{"formula": "orthorhombic BaAg₂Bi₂", "sg": "Cmme", "case": "Au_Bi (5-fold site), substitution level 1/12", "xc": "r²SCAN", "substitution energy [eV]": 0.38}
{"formula": "BiRu2AlO6", "sg": "R3", "case": "Ge substituting for Al, 1 in 4", "xc": "AM05", "remark": "doubtful: it includes the strain energy of another functional's geometry", "substitution energy [eV]": 3.55}
{"formula": "tetragonal Au₁₂CuIn₃", "sg": "P4/mmm", "case": "Pb_In (site 1 of 2), substitution level 1/6", "xc": "r²SCAN", "substitution energy [eV]": 0.92}
{"formula": "4H-SiC", "sg": "P63mc", "case": "Re substituting for Si (site 1 of 2), 1 in 16", "xc": "HSE", "substitution energy [eV]": 5.21}
{"formula": "θ-tantalum nitride", "case": "Ba_Ta, substitution level 1/18", "xc": "GGA-PBEsol", "substitution energy [eV]": 7.70}
{"formula": "Ca2LaAl9", "sg": "R-3m", "case": "Ba substituting for La, 1 in 4", "xc": "vdW-DF3-opt2", "remark": "doubtful: it includes the strain energy of another functional's geometry", "substitution energy [eV]": 0.82}
{"formula": "Rb2CaZnF6", "sg": "Fm-3m", "case": "Br substituting for F, 1 in 24", "xc": "LDA", "remark": "doubtful: it includes the strain energy of another functional's geometry", "substitution energy [eV]": 3.83}
{"formula": "orthorhombic In₅GaP₃As₃", "sg": "Pmm2", "case": "Te_P (site 3 of 3), substitution level 1/6", "xc": "r²SCAN", "remark": "doubtful", "substitution energy [eV]": 0.79}
{"formula": "tetragonal La₂BiO₂", "sg": "I4/mmm", "case": "Y_Bi, substitution level 1/5", "xc": "r²SCAN", "substitution energy [eV]": 1.98}
{"formula": "hexagonal FeAl₆Si₂", "sg": "P6̄2m", "case": "Ga_Si, substitution level 1/6", "xc": "vdW-DF-cx", "remark": "doubtful: it includes the strain energy of another functional's geometry", "substitution energy [eV]": 0.09}
{"formula": "orthorhombic Ca₂AsH", "sg": "Cmcm", "case": "Pb_Ca (12-fold site), substitution level 1/16", "xc": "GGA-PBEsol", "substitution energy [eV]": 2.53}
{"formula": "monoclinic Hg₂ZnS₂Se", "sg": "Cm", "case": "Sb_S (site 4 of 4), substitution level 1/12", "xc": "MS1", "remark": "doubtful: it includes the strain energy of another functional's geometry", "substitution energy [eV]": 1.80}